Formula  Space group  Method  Result
Mg5Ni  Pmma  r2SCAN  energy of formation 0.00 eV/atom
BaGa2AlGe  Imm2  r2SCAN  unscreened plasma energy of free electrons 4.33 eV; least unscreened plasma energy over polarisations 2.28 eV; lowest plasmon 12.41 eV; sunlight absorbed by an opaque piece 39 %; daylight through a 10 nm film 15 %; width of hyperbolic range 0.00 eV
BaPdIn  C2/m  r2SCAN  field gradient Vzz (Ba) -5.70 ×10²¹ V/m²; field gradient's asymmetry (Ba) 0.24; quadrupole coupling size (Ba) 32.6 MHz; highest NQR line (Ba) 16.4 MHz; field gradient Vzz (Pd) 11.8 ×10²¹ V/m²; field gradient's asymmetry (Pd) 0.12
Ni12CuZn3  P4/mmm  r2SCAN  plasma frequency 5.07 eV; rms Fermi velocity 3.95 ×10⁵ m/s; resistivity times mean free path 9.01 ×10⁻¹⁶ Ω m²; lowest plasma frequency 4.90 eV; highest plasma frequency 5.15 eV; resistivity times mean free path along best axis 8.72 ×10⁻¹⁶ Ω m²